First-principles data

## Nb₂Co [I4/mcm, No. 140], (332) surface, non-spin-polarized
r²SCAN results
surface formation energy: 2.66 J/m2

## orthorhombic magnesium silicon nitride, (110) surface
r²SCAN+rVV10 results
surface formation energy: 2.34 J/m2

## MgNi₅B₂ [Immm, No. 71], (101) surface, non-spin-polarized
r²SCAN results
surface formation energy: 2.27 J/m2

## Hf₇SiO₁₆ [P1, No. 1], (011̄) surface
r²SCAN results
surface formation energy: 1.26 J/m2

## B2 SrCd, (110) surface
r²SCAN results
surface formation energy: 0.56 J/m2

## Cd₄OS₃ [Pmn2₁, No. 31], (110) surface
r²SCAN results
surface formation energy: 0.46 J/m2

## Sc₂AsSe [P6₃/mmc, No. 194], (101̄1) surface
r²SCAN results
surface formation energy: 1.05 J/m2

## strontium chlorovanadate [P6₃/m, No. 176], (112̄2) surface
r²SCAN results
surface formation energy: 0.75 J/m2

## CaCu₂O₂ [I4₁/amd, No. 141], (100) surface
r²SCAN results
remark: may be polar
surface formation energy: 0.98 J/m2

## YSb(PO4)2 [I-4m2], (100) surface
r²SCAN results
surface formation energy: 0.43 J/m2

## Y5Ir4Ge10 [P4/mbm], (110) surface
r²SCAN results
surface formation energy: 1.29 J/m2

## SnSe₃ [P2₁/m, No. 11], (110) surface
r²SCAN+rVV10 results
remark: perhaps lowered by a distortion
surface formation energy: 0.33 J/m2